r2SCAN predicts that Pd at the coincidence interface of Mo(110) with TiN(001) (substituting on the most open Mo site, one solute atom per 0.84 nm², matched at 12:10 surface cells, rotated by 26.2°, TiN strained by -1.9% and -4.1%) (remark: not checked against measurements; an idealized interface, with no sites tried inside the TiN) has an E_seg relative to a substitutional site in bulk Mo (negative if bound) of -1.09 eV.
r2SCAN gives Ag at the Σ11 (113)[1-10] STGB in bcc Mo (solute swapped for a Mo atom 1.5 Å from the plane of the boundary, one per 0.99 nm² of boundary area) (remark: this method missed its lab check) an E_seg relative to a substitutional site in bulk Mo (negative if bound) of -0.54 eV.
r2SCAN predicts that Mg-segregated Mo(110)/3C-SiC(111) coincidence interface, Si-terminated (solute coverage 1 atom per 0.84 nm², 6:5 coincidence cell, 19.5° rotation, SiC strained 2.3% and 0.2%) (remark: not checked against measurements; an idealized interface, with no sites tried inside the SiC) has a solute segregation energy to the lowest-energy site from a substitutional site in bulk Mo (negative if bound) of -0.69 eV.
r2SCAN predicts that chromium at the coincidence-lattice interface of molybdenum (110) with the (0001) face of β-phase Si3N4 (solute on the most compressed Mo site, one per 1.05 nm², 15:2 cell match, 19.5° rotation, Si3N4 strain 3.6% and 1.5%) (remark: not checked against measurements; an idealized interface, with no sites tried inside the Si3N4) has an E_seg relative to a substitutional site in bulk Mo (negative if bound) of -0.41 eV.
RPBE gives tin at the Mo(110)//bcc Ta(110) coincidence interphase boundary (1 solute per 0.63 nm², 9:8 surface unit cell match, twist angle 19.5°, Ta strain 1.1% and 1.1%) (remark: not checked against measurements; an idealized interface, with no sites tried inside the Ta; an atom of the conductor has entered the other material) a solute segregation energy to the lowest-energy site from a substitutional site in bulk Mo (negative if bound) of -0.06 eV.
r2SCAN predicts that interfacial Mn at coincident Mo(110)/Ti(0001) (substitution at the most open Mo site, coverage one solute per 1.05 nm², 15:14 surface-cell coincidence, twist 0.4°, Ti strained 1.4%/-0.6%) (remark: not checked against measurements; an idealized interface, with no sites tried inside the Ti; the partner has distorted) has an E_seg relative to a substitutional site in bulk Mo (negative if bound) of -0.08 eV.
rev-vdW-DF2 predicts that interfacial Cl in the Mo(110)/two-layer graphene coincidence supercell (1.12 nm² per solute atom, 16:22 coincidence of surface unit cells, 6.2° in-plane rotation, strain in graphene of -0.1% and -2.6%) (remark: not checked against measurements; an idealized interface, with no sites tried inside the graphene; a lower, rearranged form isn't counted) has a solute segregation energy to the lowest-energy site from a substitutional site in bulk Mo (negative if bound) of -3.11 eV.
r2SCAN gives Hf at the coincidence interface of Mo(110) with Ru(0001) (substituting for Mo 1.2 Å from the interface plane, one solute atom per 1.05 nm², matched at 15:16 surface cells, rotated by 24.7°, Ru strained by 3% and 0.9%) (remark: not checked against measurements; an idealized interface, with no sites tried inside the Ru) an E_seg relative to a substitutional site in bulk Mo (negative if bound) of -0.28 eV.
r2SCAN gives phosphorus at the coincidence-lattice interface between Mo(110) and the N-terminated (000-1) face of wurtzite-structure AlN (solute on the most compressed Mo site, one per 0.84 nm², 6:5 cell match, 19.5° rotation, AlN strain 1.4% and -0.6%) (remark: not checked against measurements; an idealized interface, with no sites tried inside the AlN) an E_seg relative to a substitutional site in bulk Mo (negative if bound) of -0.99 eV.